Simulation summary

Crystal; Space group; Method; Remark; Result
RuNi₃Sc₂; R-3m; r²SCAN; -; "Bader partial charge averaged over Sc sites 1.51 e; Bader partial charge averaged over Ni sites -0.62 e; Bader partial charge averaged over Ru sites -1.16 e"
Ga₂Pd₂MgY; P-3m1; r²SCAN; -; "Ga 4p orbital occupancy per atom 2.5; barycentre of the filled part of the Ga 4p band referenced to the Fermi energy -2.73 eV"
Ag2TiTeO6; R3; r²SCAN shifted to the HSE06 gap; -; "n∞ 2.16; electronic dielectric constant 4.65; refractive index n (λ = 589 nm) 2.26; birefringence Δn at long wavelengths 0.045; Δn at 589 nm 0.055; direct optical absorption onset E_onset at 1 μm⁻¹ 2.83 eV"
Y2AuTe; Cmcm; r²SCAN+rVV10; metallic, and in good metals electrons carry most of the heat; "K/μ 2.20; longitudinal acoustic velocity 3.91 km s⁻¹; transverse wave speed cT 2.08 km s⁻¹; mean acoustic wave velocity 2.32 km s⁻¹; Debye temperature (ΘD) 232 K; theoretical minimum κL 0.51 W/(m·K)"